| Compound | Space group | Method | Undoped electrical conductivity over relaxation time at 900 K [×10¹⁸ per Ω m s] |
|---|---|---|---|
| GaZn2AgTe4 | I-42m | HSE06+SOC | 0.00034 |